Computed values

At the DFT-r2SCAN level, Co$_{5}$Pt$_{4}$ [I4/mmm, no. 139] shows a net transport spin polarization along the majority-spin direction of 65 %, a smallest principal plasma frequency of 5.41 eV, an ω$_{p}$ (maximum over directions) of 5.82 eV, a ρλ figure of merit of 10.2 10⁻¹⁶ Ω m², a ρ$_{0λ}$ along the optimal transport axis of 8.1 10⁻¹⁶ Ω m² and a (ρλ)_max (worst axis) of 11.7 10⁻¹⁶ Ω m².
According to DFT-r2SCAN, AgAlCr$_{4}$Te$_{8}$ [F-43m, no. 216] has a modulus of elasticity in shear of 25 GPa and an elastic modulus (E) of 65 GPa.
At the DFT-r2SCAN level, NiAs-type TiSb (remark: the magnetic order is undecided) shows a maximum local moment m$_{max}$ of 0.32 μ_B, a magnetization of 0.00 T, an absolute DOS spin polarization at E$_{F}$ of 0.00 % and an energetic preference for ferromagnetism over the lowest-lying alternative ordering of -2 meV per magnetic atom.
At the DFT-r2SCAN level, the (0001) surface of GdPt5Sb [R-3] shows a surface energy of 1.36 J/m².
At the r²SCAN+rVV10 level, InAsTe [Pnma, no. 62] shows a formation enthalpy of -0.24 eV atom⁻¹.
At the DFT-r2SCAN level, Bi8AlNi8Pr7 [F-43m, #216] shows a V/N of 23.9 Å³/atom.
According to DFT-r2SCAN, Sc4C3 [I-43d] has a ρ of 3.84 g/cm³, a decomposition energy (negative if stable) of -47 meV per atom and a cohesive energy (E$_{coh}$) of 6.20 eV atom⁻¹.
At the r²SCAN+U+rVV10 level, Cu8NiV7O32 [Cm] shows a formation enthalpy of -1.34 eV atom⁻¹.
At the DFT-HSE06 level, CuCd$_{2}$GaSe$_{4}$ [I-4, no. 82] shows a calculated minimum direct band gap of 1.27 eV and a calculated band-gap energy (incl. SOC) of 1.18 eV.
At the DFT-r2SCAN level, the (211) face of BaCu$_{4}$S$_{4}$ [I4/m, no. 87] shows a surface energy of 0.41 J/m².
At the r²SCAN+rVV10 level, GaAl$_{2}$Te$_{3}$ [C2/m, no. 12] shows a magnetic moment per atom of 0.00 μ_B/atom.
At the DFT-r2SCAN level, Li$_{2}$Ti$_{2}$Sb$_{2}$O [I4/mmm, no. 139] shows a ρ of 4.89 g/cm³, a decomposition energy (negative if stable) of -20 meV per atom, a cohesive energy (E$_{coh}$) of 4.22 eV atom⁻¹ and a total DOS at the Fermi energy of 0.04 per eV per atom.